DFT results

skippenite (Bi₂Se₂Te) (R3̄m), point defect Sn_Bi, 1/14 substitution; PBE+D3(BJ); lattice constant a 4.221 Å; lattice constant c 29.04 Å; mean distance from the doped site to its 6 nearest neighbours 3.001 Å; change in volume per atom -0.882 %
Pb₃SnTe₄ (P4/mmm), point defect Au_Pb (site 2 of 2), 1/12 substitution; DFT-PBEsol; lattice constant a 4.472 Å; lattice constant c 12.79 Å; mean distance from the doped site to its 6 nearest neighbours 3.023 Å; change in volume per atom -2.108 %